Simulation summary

According to LDA, AlY2Si2(100) surface (Immm) (6.1 Å thin film) (remark: doubtful) has an average DOS within approximately ±0.2 eV of the Fermi level of 0.715 states/eV per atom. According to GGA-PBE, GeSiCSn (P3m1) has an average DOS within approximately ±0.2 eV of the Fermi level of 0.048 states/eV per atom. At the GGA-PBE level, the (110) surface of AlCu (P4/mmm) (11.8 Å film) shows an average DOS within approximately ±0.2 eV of the Fermi level of 0.343 states/eV per atom. According to GGA-PBE, the (001) surface of CuSe2 (Pnnm) (9.5 Å film) has an average DOS within approximately ±0.2 eV of the Fermi level of 0.594 states/eV per atom. According to r2SCAN+D3(BJ), Bi2Ca(001) surface (Cmcm) (9.0 Å thin film) has an average DOS within approximately ±0.2 eV of the Fermi level of 0.397 states/eV per atom. At the GGA-PBEsol level, a two-dimensional structure of 1T-TiSe2 (number of layers: 2) shows an average DOS within approximately ±0.2 eV of the Fermi level of 0.289 states/eV per atom. At the LDA level, Cu3Au-type Ni3Pt(111) surface (6.3 Å thin film) shows an average DOS within approximately ±0.2 eV of the Fermi level of 1.997 states/eV per atom, a spin polarization near the Fermi level of -71.86 % and a max. atomic spin moment ms of 0.769 Bohr magnetons. At the revPBE level, θ-TaN (P-6m2) shows an average DOS within approximately ±0.2 eV of the Fermi level of 0.033 states/eV per atom.